Relaxed structures from a DFT study of the reaction Al(N(CH3)2)3* → Al(N(CH3)2)2* + N(CH3)2* on Al/Sc-terminated Al3Sc(111) precovered with 3.4 N(CH3)2 per nm²

They can include metastable forms and reference structures, such as a clean host or a free molecule. Learned potentials proposed many of the starting structures, and made any amorphous part.

A slab (Al84C14H42N7Sc28), relaxed in rev-vdW-DF2 with the first 56 atoms held:
175
Lattice="15.3199 0 0 -7.66 13.2674 0 0 0 27.5" pbc="T T F"
Sc 0 0 6
Al 7.66 0 6
Al 2.736 0.948 6
Al 10.396 0.948 6
Sc 5.471 1.895 6
Al 13.131 1.895 6
Al 0.547 2.843 6
Al 8.207 2.843 6
Al 3.283 3.791 6
Sc 10.943 3.791 6
Al -1.641 4.738 6
Al 6.019 4.738 6
Sc 1.094 5.686 6
Al 8.754 5.686 6
Al -3.83 6.634 6
Al 3.83 6.634 6
Al -1.094 7.581 6
Sc 6.566 7.581 6
Al 1.641 8.529 6
Al 9.301 8.529 6
Sc -3.283 9.477 6
Al 4.377 9.477 6
Al -0.547 10.424 6
Al 7.113 10.424 6
Al -5.471 11.372 6
Sc 2.189 11.372 6
Al -2.736 12.32 6
Al 4.924 12.32 6
Al 6.019 0.316 8.364
Al 13.678 0.316 8.364
Al 1.094 1.264 8.364
Sc 8.754 1.264 8.364
Al 3.83 2.211 8.364
Al 11.49 2.211 8.364
Sc -1.094 3.159 8.364
Al 6.566 3.159 8.364
Al 1.641 4.107 8.364
Al 9.301 4.107 8.364
Sc 4.377 5.054 8.364
Al 12.037 5.054 8.364
Al -0.547 6.002 8.364
Al 7.113 6.002 8.364
Al 2.189 6.95 8.364
Sc 9.848 6.95 8.364
Al -2.736 7.897 8.364
Al 4.924 7.897 8.364
Sc 0 8.845 8.364
Al 7.66 8.845 8.364
Al -4.924 9.793 8.364
Al 2.736 9.793 8.364
Al -2.189 10.74 8.364
Sc 5.471 10.74 8.364
Al 0.547 11.688 8.364
Al 8.207 11.688 8.364
Sc -4.377 12.636 8.364
Al 3.283 12.636 8.364
Sc -1.094 12.012 10.637
Al -0.544 1.608 10.746
Al 7.11 1.556 10.727
Sc 2.18 2.53 10.743
Al 9.879 2.546 10.734
Sc 7.679 4.417 10.721
Sc -2.166 6.383 10.737
Al 6.059 9.169 10.732
Sc 8.763 10.108 10.734
Al 3.835 11.095 10.737
Al 1.648 12.964 10.74
Al 4.363 0.61 10.817
Sc 12.063 0.669 10.77
Al 4.927 3.457 10.769
Al 0.002 4.452 10.786
Al 10.396 5.337 10.792
Al 2.732 5.364 10.781
Al 5.463 6.294 10.816
Al 0.595 7.279 10.78
Al 8.231 7.267 10.813
Al -4.394 8.233 10.769
Sc 3.323 8.208 10.82
Al -1.592 9.168 10.815
Al 1.127 10.118 10.761
Al -3.829 11.058 10.81
Al 6.55 11.975 10.781
Al -5.964 12.929 10.77
Al 12.595 3.493 10.878
Al 8.197 2.696 12.92
Al 11.337 6.611 12.942
Al 7.665 0.007 13.023
Al 10.261 0.949 12.973
Al 6.004 4.714 13.012
Al -1.613 4.776 13.023
Al 4.521 9.672 12.957
Al -0.489 10.48 12.96
Al 0.464 2.783 13.143
Al 3.327 3.863 13.076
Al 1.577 8.547 13.12
Sc -7.624 13.259 13.055
Al 2.709 0.873 13.196
Sc 6.489 7.583 13.218
Sc -3.254 9.401 13.248
Al -2.763 12.255 13.176
Al 5.056 12.348 13.161
Al -0.999 7.685 13.338
Al 9.269 8.488 13.281
Al 7.152 10.439 13.286
Al -5.454 11.352 13.312
Sc 5.443 1.861 13.376
Sc 1.098 5.683 13.441
Al 8.654 5.671 13.418
Al 3.829 6.599 13.389
Sc 2.253 11.403 13.385
Al 13.197 1.909 13.468
Sc 10.896 3.773 13.529
N 4.94 7.11 14.935
N -2.014 8.32 14.924
N 12.179 2.596 15.049
N 9.425 4.789 15.046
H -2.856 6.381 15.216
H 3.96 9.002 15.164
H 10.985 0.824 15.304
H 8.334 2.943 15.251
H -1.105 10.223 15.305
N 5.41 1.926 15.437
H 5.542 5.108 15.409
N 2.5 11.479 15.433
H -1.807 4.226 15.452
N 1.156 5.689 15.511
H 10.292 6.681 15.504
H 0.411 11.818 15.583
H 7.162 0.771 15.699
H 3.705 3.157 15.673
H 0.932 3.583 15.697
C 4.57 8.287 15.742
C 8.624 3.833 15.834
C -2.454 7.222 15.802
C -1.459 9.334 15.845
H 4.572 11.242 15.8
C 11.562 1.556 15.895
C 5.318 6.063 15.905
H 1.427 7.762 15.856
C 12.965 3.43 15.98
C 9.841 5.822 16.015
H 5.463 8.822 16.114
H 7.693 4.291 16.221
C 1.301 11.714 16.224
C 6.332 1.193 16.285
C 4.392 2.538 16.27
C 1.076 4.482 16.318
C 3.623 11.364 16.342
H -1.611 6.832 16.405
C 1.338 6.814 16.409
H -0.614 8.935 16.435
H 12.337 0.994 16.452
H -1.609 2.822 16.529
H 6.215 6.365 16.479
H -3.24 7.568 16.497
H 10.876 2.005 16.636
H 4.499 5.882 16.629
H 8.97 6.198 16.587
H 3.961 7.995 16.617
H -2.24 9.67 16.553
H 9.207 3.474 16.702
H 12.302 3.905 16.728
H 10.57 5.416 16.742
H 5.828 0.352 16.81
H 3.78 1.774 16.796
H 1.388 12.645 16.826
H 1.998 4.333 16.918
H 1.111 10.882 16.936
H 0.232 4.535 17.04
H 2.248 6.688 17.033
H 3.498 10.503 17.033
H 3.713 12.262 16.988
H 6.766 1.848 17.073
H 4.843 3.185 17.055
H 0.49 6.906 17.123
